crystal & space group & case & method & surface energy [J/m^2] \\
\hline
praseodymium palladium silicide PrPd2Si2 & I4/mmm, tetragonal & (102) slab & r²SCAN & 1.41 \\